DFT results

r2SCANh run on monoclinic Ba₂LaNbO₆ (C2/m) finished: calculated direct gap Eg^dir = 4.55 eV, theoretical density = 6.22 g/cm3, energy above the convex hull of competing phases = -15 meV/atom
r2SCANh run on hexagonal BaTiO3 (P63/mmc) finished: calculated direct gap Eg^dir = 3.09 eV, calculated band gap with SOC = 3.09 eV, theoretical density = 5.91 g/cm3, energy above the convex hull of competing phases = 7 meV/atom; vs measured: density = 5.8 g/cm³ (hexagonal); BaTiO3 (perovskite, P4mm): band gap = 3.3 eV (approximate); BaTiO3 (tetragonal, P4mm): smallest direct gap = 3.05 eV (single crystal, 298 K, from k^2 extrapolation, optical absorption edge)
HSE06 run on monoclinic ZnSiSbAs (Cc) finished: calculated direct gap Eg^dir = 1.54 eV, calculated band gap with SOC = 1.34 eV, theoretical density = 4.92 g/cm3, energy above the convex hull of competing phases = 42 meV/atom
HSE06 run on cubic SrLa₂O₄ (Fd3̄m) finished: calculated direct gap Eg^dir = 5.16 eV, calculated band gap with SOC = 5.13 eV, theoretical density = 5.23 g/cm3, energy above the convex hull of competing phases = 61 meV/atom
HSE06 run on orthorhombic In₄TeSe₂ (Pnnm) finished: calculated direct gap Eg^dir = 0.10 eV
HSE06 run on hexagonal LiCaTa₂O₄F (P6̄c2) finished: calculated direct gap Eg^dir = 2.64 eV
HSE06 run on SrZnGaSi5As2 (P-3m1) finished: calculated direct gap Eg^dir = 1.26 eV
HSE06 run on ReCoSi3 (Pbcn) finished: calculated direct gap Eg^dir = 0.29 eV
HSE06 run on rhombohedral InAlO₃ (R3̄) finished: calculated direct gap Eg^dir = 4.61 eV, theoretical density = 6.03 g/cm3, energy above the convex hull of competing phases = 63 meV/atom
HSE06 run on orthorhombic K₂BaBeI₆ (Cmc2₁) finished: calculated direct gap Eg^dir = 4.64 eV, calculated band gap with SOC = 4.49 eV
HSE06 run on Pb2Ta2O7 (Cmc21) finished: calculated direct gap Eg^dir = 4.26 eV
HSE06 run on tetragonal CsFe₂As₂ (I4/mmm) finished: calculated direct gap Eg^dir = 1.34 eV
HSE06 run on trigonal BeZrN₂ (P3m1) finished: calculated direct gap Eg^dir = 3.61 eV
PBEsol run on IrBeB3 (Pmn21) finished: calculated direct gap Eg^dir = 1.60 eV, calculated band gap with SOC = 1.24 eV
HSE06 run on orthorhombic Mg₆NbO₈ (Pmma) finished: calculated direct gap Eg^dir = 1.90 eV
HSE06 run on triclinic BaW₆Br₃Cl₁₁ (P1) finished: calculated direct gap Eg^dir = 4.19 eV, calculated band gap with SOC = 3.98 eV
HSE06 run on monoclinic Rb₂NaBiF₆ (P2₁/c) finished: calculated direct gap Eg^dir = 6.51 eV
HSE06 run on triclinic Y₃Zr₉Pt₉Au₃Sb₁₆ (P1) finished: calculated direct gap Eg^dir = 1.06 eV, calculated band gap with SOC = 0.88 eV
HSEsol run on rhombohedral Ca₂InO(OH)₃ (R3m) finished: calculated direct gap Eg^dir = 2.01 eV, theoretical density = 3.37 g/cm3, energy above the convex hull of competing phases = 78 meV/atom
HSE06 run on hexagonal RbBaSb (P6₃/mmc) finished: calculated direct gap Eg^dir = 1.09 eV, calculated band gap with SOC = 0.86 eV
HSE06 run on monoclinic CdZnGa₃As₃S₂ (Cm) finished: calculated direct gap Eg^dir = 1.49 eV
HSE06 run on trigonal Na₃Ba₂NbP₄ (P3̄m1) finished: calculated direct gap Eg^dir = 0.99 eV, theoretical density = 3.36 g/cm3, energy above the convex hull of competing phases = 80 meV/atom
HSE06 run on CuCdPtO4 (P2/m) finished: calculated direct gap Eg^dir = 1.62 eV
HSE06 run on AgBiSnS3 (P3m1) finished: calculated direct gap Eg^dir = 0.97 eV
r2SCAN+U run on tetragonal Ag₄WO₅ (I4̄) finished: calculated direct gap Eg^dir = 1.00 eV
r²SCAN run on trigonal GaSiCN (P3m1) finished: calculated direct gap Eg^dir = 3.32 eV
HSE06 run on triclinic Ca₂Ge₃Cl₂F₁₂ (P1) finished: calculated direct gap Eg^dir = 5.50 eV
r2SCANh run on orthorhombic Sn₄GeSbI (Fdd2) finished: calculated direct gap Eg^dir = 0.92 eV, theoretical density = 5.77 g/cm3, energy above the convex hull of competing phases = 111 meV/atom
HSE06 run on chalcopyrite MgGeSb₂ finished: calculated direct gap Eg^dir = 0.99 eV
HSE06 run on monoclinic CsVSe₂ (C2/c) finished: calculated direct gap Eg^dir = 1.10 eV
HSE06 run on Re4Si7 (P-4c2) finished: calculated direct gap Eg^dir = 1.12 eV; vs measured: ReSi1.75 (alloy, triclinic, P1): smallest direct gap = 0.36 eV (298 K, optical measurements)
HSE06 run on tetragonal Na₂CdGeSe₄ (I4̄) finished: calculated direct gap Eg^dir = 2.50 eV, calculated band gap with SOC = 2.45 eV